Computed values

Calculations on an O atom (bonded to 3 In and 1 Ga at 1.86 to 2.30 Å) in a-In-Ga-O (cation ratio In:Ga = 3:1) (defect-free quenched configuration #2) with r²SCAN with semicore states (remark: such values missed their lab check; a learned potential made the glass) yield a quadrupole coupling C_Q of ¹⁷O of -1.93 MHz.
With HSE06 on r²SCAN geometries, we obtain for an H atom (neighbours Ga at 1.58 Å (which has 3 O), Ga at 1.94 Å (4 O); nearest O at 2.46 and 2.49 Å; H at 2.20 Å) at an O vacancy holding two H (charge 0; as two H on metals; the missing O was bonded to 3 Ga; nearest metals Ga at 1.9 Å, Ga at 2.0 Å, Ga at 2.4 Å, Ga at 3.3 Å and Ga at 3.4 Å) in a-Ga-Zn-O (cation ratio Ga:Zn = 2:1) (remark: such values missed their lab check, which had only other elements; a learned potential made the glass) a quadrupole coupling C_Q of ²H of 0.099 MHz and a field-gradient asymmetry η of 0.04.
Calculations on an isolated C⁰–Os⁰ atom pair (lowest electronic state found, relative to the separated-atom limit) with scalar-relativistic MP2 (remark: not checked against measurements; lacks spin-orbit coupling, which matters here) yield an interaction energy (0.8 Å apart) of 122.2 eV, an interaction energy (0.9 Å apart) of 67.09 eV, an interaction energy (1 Å apart) of 35.56 eV, an interaction energy (1.1 Å apart) of 17.12 eV, an interaction energy (1.2 Å apart) of 6.017 eV and an interaction energy (1.3 Å apart) of -0.752 eV.
Calculations on the reaction Si-O + H2 → Si-H + H-O of one molecule with one Si-O bond in SiO<sub>2</sub> glass with six Si atoms per OH group (represented by Si<sub>36</sub>O<sub>75</sub>H<sub>6</sub>) (attack at the Si of one SiO4 unit, 1.62 Å bond taken as typical, leaving O shared by 2 Si with a bridging angle of 131°) with rev-vdW-DF2 on r²SCAN+rVV10 geometries (remark: not checked against measurements; the glass is a bond-switching model) yield an energy of the molecule beside the bond before it reacts (relative to the free gas and the empty glass) of 0.47 eV.
With transition-state theory on PBE0-D3(BJ), we obtain for the gas-phase reaction HfCl3(NHEt) → HfCl3(NH2) + C2H4 (remark: not checked against measurements) a log10 of the high-pressure rate constant in s⁻¹ (200 °C) of -20.4, a log10 of the high-pressure rate constant in s⁻¹ (300 °C) of -14.4 and a log10 of the high-pressure rate constant in s⁻¹ (400 °C) of -10.2.
Calculations on the gas-phase reaction Ba(Me-amd)2 + H2O → Ba(OH)(Me-amd) + HMe-amd (Me-amd: N,N'-dimethylacetamidinato) with ωB97M-V//PBE0-D3(BJ) (remark: not checked against measurements; the saddle lies below the separated products; the reactants first form a complex; the barrier from the reactants' complex may be much higher) yield an activation enthalpy at 298 K (one step, from separated reactants) of -71.6 kJ/mol, a Gibbs energy of activation at 298 K and 1 bar (one step, from separated reactants) of -26 kJ/mol, a Gibbs energy of activation at 500 K and 1 bar (one step, from separated reactants) of 6 kJ/mol and a Gibbs energy of activation at 700 K and 1 bar (one step, from separated reactants) of 38 kJ/mol.
With ωB97M-V//PBE0-D3(BJ), we obtain for the gas-phase reaction Bi(NHMe)3 → BiH(NHMe)2 + HN=CH2 (remark: not checked against measurements) an activation enthalpy at 298 K (one step) of 186.1 kJ/mol, a Gibbs energy of activation at 298 K and 1 bar (one step) of 186 kJ/mol, a Gibbs energy of activation at 500 K and 1 bar (one step) of 187 kJ/mol and a Gibbs energy of activation at 700 K and 1 bar (one step) of 188 kJ/mol.
Calculations on the aqueous cleavage of the Si-N bond of Si(NH2)3-NHSiH3 (a cluster model of silicon nitride) by water (3 further explicit waters, in pure water, associative path) with PBE0-D3(BJ)/SMD//B3LYP-D4 (remark: this method missed its lab check) yield a Gibbs energy of the fourth transition state relative to the separated reactants (Si-N breaks, 25 °C) of 21.0 kJ/mol and a Gibbs energy of the product complex relative to the separated reactants (25 °C) of -43.3 kJ/mol.
With r²SCAN+rVV10, we obtain for AlMe2Cl adsorbed on bare Pd(111) (coverage 0.95 per nm², intact) (remark: this method missed its lab check; partly dissociated, with a bond stretched by over 18%; counts from the monomer, though the vapour can be largely dimers) an adsorption energy (negative if bound) of -2.26 eV.
With r²SCAN+rVV10, we obtain for aniline adsorbed on pristine Cu(100) (1.01 nm² of surface per supercell) a molecular adsorption energy (negative if bound) of -1.43 eV.
With B2GP-PLYP-D3(BJ)//ωB97X-D3(BJ), we obtain for the gas-phase DEA channel MgCl(NCO) + e⁻ → MgCl⁻ + NCO (remark: not checked against measurements) a thermochemical threshold energy at 0 K of 3.32 eV.
With rev-vdW-DF2, we obtain for the PO(a) → O(a) + P(a) dissociation step on the Al-terminated (001) facet of θ-CuAl<sub>2</sub> (remark: this method missed its lab check; the surface itself rearranges) an activation barrier from the adsorbed reactant of 0.46 eV.
With LC-ωPBE-D3(BJ)/SMD//B3LYP-D4, we obtain for the cleavage of the Si–O bond of Si(OH)F<sub>2</sub>-OH by F⁻ in water (with 3 extra explicit water molecules and 1 M etchant, via an associative route) (remark: this method missed its lab check) a Gibbs energy of the reactant complex relative to the separated reactants (25 °C) of 8.0 kJ/mol, a Gibbs energy of the first transition state relative to the separated reactants (Si-F forms, 25 °C) of 24.8 kJ/mol, a Gibbs energy of the first intermediate relative to the separated reactants (adduct, 25 °C) of -5.9 kJ/mol, a Gibbs energy of the second transition state relative to the separated reactants (Si-O forms, 25 °C) of 32.8 kJ/mol, a Gibbs energy of the second intermediate relative to the separated reactants (adduct, 25 °C) of 28.9 kJ/mol and a Gibbs energy of the third transition state relative to the separated reactants (2 H transfers, 25 °C) of 55.0 kJ/mol.
With B3LYP-D4/C-PCM, we obtain for the first intermediate in the aqueous cleavage of the Si-N bond of Si(OH)3-NHSiF3 (a cluster model of silicon nitride) by H3PO4 (3 further explicit waters, etchant at 1 mol/L, associative path; at this point: adduct) a Si-N distance (bond to the leaving group) of 1.742 Å.
Calculations on oxygen-site arsenic (As<sub>O</sub>) in α-SnO [P4/nmm, no. 129] with r²SCAN+rVV10 with HSE06 band edges (remark: this method missed its lab check) yield a highest stable charge of 0.00 e and a lowest stable charge of -1 e.
Calculations on the reaction Si-H* + Ru(EtCp)2 → Si-Ru(EtCp)* + EtCpH (Ru(EtCp)2 = bis(ethylcyclopentadienyl)ruthenium) at a full inhibitor layer of (dimethylamino)trimethylsilane (bound by SiMe3(NMe2) + H* → SiC3H9* + C2H7N; 3.4 per nm²), less one molecule per cell, on (2×1)-reconstructed Si(100) with each dimer capped by one OH and one H (OH groups all on the same side of the row) (1.18 nm² supercell, gas pressure 10 Pa) with transition-state theory on r²SCAN+rVV10 (remark: not checked against measurements; with estimated vibrations) yield a log10 of the net rate per site in s⁻¹, ignoring competing reactions (150 °C) of -35.0, a log10 of the net rate per site in s⁻¹, ignoring competing reactions (250 °C) of -28.9 and a log10 of the net rate per site in s⁻¹, ignoring competing reactions (350 °C) of -24.8.
With ωB97X-D3(BJ), we obtain for gaseous MoS3⁺ (doublet, rearranged, cation of: molybdenum trisulfide) a Hirshfeld charge on the Mo atom of 0.78 e, a least positive Hirshfeld charge on one S atom of 0.00 e, a most positive Hirshfeld charge on one S atom of 0.11 e, a Hirshfeld spin population on the Mo atom of 1.45, a lowest Hirshfeld spin population on one S atom of -0.21 and a highest Hirshfeld spin population on one S atom of -0.03.
With r2SCAN, we obtain for H at an interstitial site in low-density amorphous InGaZnO<sub>4</sub>, ρ = 5.53 g cm⁻³ (q = -1, hydroxyl site: O coordinated by In (2.13 Å), In (2.16 Å), next O 1.89 Å away from H) (remark: a learned potential made the glass; this method's wavenumbers just missed their lab check) a harmonic O-H stretch wavenumber of 3402 cm-1, a O-H bond length of 0.982 Å and a Bader charge of H of 0.60 e.
Calculations on the gas-phase reaction Pt(CH<sub>2</sub>CHCH<sub>2</sub>)<sub>2</sub> + HCl → Pt(CH<sub>2</sub>CHCH<sub>2</sub>)Cl + CH<sub>3</sub>CHCH<sub>2</sub> with transition-state theory with Eckart tunneling on PW6B95-D3(BJ)//ωB97X-D3(BJ) (remark: the same calculation in ωB97M-V missed its lab check on rates; a lower saddle may exist) yield a log10 of the rate constant in cm³ molecule⁻¹ s⁻¹ (100 °C, high-pressure limit) of -23.3, a log10 of the rate constant in cm³ molecule⁻¹ s⁻¹ (200 °C, high-pressure limit) of -21.1, a log10 of the rate constant in cm³ molecule⁻¹ s⁻¹ (300 °C, high-pressure limit) of -19.6 and a log10 of the rate constant in cm³ molecule⁻¹ s⁻¹ (400 °C, high-pressure limit) of -18.6.
With ωB97M-V/SMD//B3LYP-D4 with no outer waters, we obtain for CuBr(H<sub>2</sub>O)<sub>4</sub>⁺ (aq) (square pyramidal, doublet) a HOMO energy of -9.785 eV, a LUMO energy (may be a diffuse state) of -1.459 eV, a continuum solvation energy of -352.8 kJ/mol and a dipole moment (about the center of mass) of 13.85 D.
With HISS, we obtain for V_N defect in the interface region of Si<sub>4</sub>O<sub>5</sub>N<sub>2</sub> on Si(001) (3.0 Å into a-Si<sub>4</sub>O<sub>5</sub>N<sub>2</sub> from interface 2, 3 Si neighbors, E<sub>F</sub> = E<sub>VBM</sub>(Si), N<sub>2</sub> molecule reference) (remark: one site in one model; probably a metastable form; not checked against measurements) a formation energy (charge 0) of 4.97 eV.
With PBE0-D3(BJ)//ωB97X-D3(BJ), we obtain for the gas-phase dissociative ionization e⁻ + GaCl2(OSiMe3) → GaCl2⁺ + OSiMe3 + 2 e⁻ (remark: not checked against measurements) a thermochemical threshold energy at 0 K of 12.43 eV.
With RPBE, we obtain for ruthenium cluster (n = 4) on a bare TaC(100) substrate (unreacted on the surface) (remark: the same calculation in r2SCAN+rVV10 missed its lab check; its magnetic state differs between methods) an energy of the heaped or upright form less the flat-lying form of 0.69 eV.
Calculations on InLa<sub>2</sub>Ge<sub>2</sub> [P4/mbm, no. 127] (r²SCAN geometry) with HSE06 + Boltzmann transport with a constant mean free path (remark: not checked against measurements) yield a transverse orbital magnetoresistance Δρ/ρ (averaged over three axes, with field times mean free path at 100 T nm) of 1.2 %, a transverse orbital magnetoresistance Δρ/ρ (averaged over three axes, with field times mean free path at 1000 T nm) of 33 %, a longitudinal orbital magnetoresistance Δρ/ρ (averaged over three axes, with field times mean free path at 100 T nm) of 0.58 % and a longitudinal orbital magnetoresistance Δρ/ρ (averaged over three axes, with field times mean free path at 1000 T nm) of 15 %.